Computed values

[DFT-r2SCAN] Nb at the coincidence interface of Cu(111) with N-terminated TiN(111), substituting for Cu 0.4 Å from the interface plane, one solute atom per 0.66 nm², matched at 4:3 surface cells, rotated by 30°, TiN strained by -2.4% and -2.4% (remark: not checked against measurements; an idealized interface, with no sites tried inside the TiN; may depend strongly on the coverage; the two sides sheared, so it depends on the coverage): segregation energy from a substitutional site in bulk Cu (negative if bound) = -2.35 eV
[DFT-r2SCAN] P at the Cu(111)/N-terminated wurtzite AlN(000-1) coincidence interface, substituting for Cu 3.0 Å from the interface plane, one solute atom per 0.72 nm², matched at 13:9 surface cells, rotated by 13.9°, AlN strained by -2.2% and -2.2% (remark: not checked against measurements; an idealized interface, with no sites tried inside the AlN; the cell's two interfaces act on each other across the thin layer): segregation energy from a substitutional site in bulk Cu (negative if bound) = -0.53 eV
[DFT-r2SCAN] Sb at the coincidence interface of Cu(111) with Ta-terminated trigonal Ta2N(0001), substituting for Cu 1.0 Å from the interface plane, one solute atom per 0.72 nm², matched at 13:9 surface cells, rotated by 13.9°, Ta2N strained by -1.2% and -1.2% (remark: not checked against measurements; an idealized interface, with no sites tried inside the Ta2N): segregation energy from a substitutional site in bulk Cu (negative if bound) = -0.20 eV
[DFT-r2SCAN] Y segregated to the coincidence interface between Cu(111) and Ru(0001), substituting on the most open Cu site, one solute atom per 0.72 nm², matched at 13:12 surface cells, rotated by 16.1°, Ru strained by -2.7% and -2.7% (remark: not checked against measurements; an idealized interface, with no sites tried inside the Ru): segregation energy from a substitutional site in bulk Cu (negative if bound) = -0.87 eV
[DFT-r2SCAN] F at the Cu(111)/B1-TaN(111) CSL interface (Ta termination), one solute atom per 0.72 nm², matched at 13:9 surface cells, rotated by 13.9°, TaN strained by -2.3% and -2.3% (remark: not checked against measurements; an idealized interface, with no sites tried inside the TaN; the partner has distorted): segregation energy from a substitutional site in bulk Cu (negative if bound) (most stable site) = -1.49 eV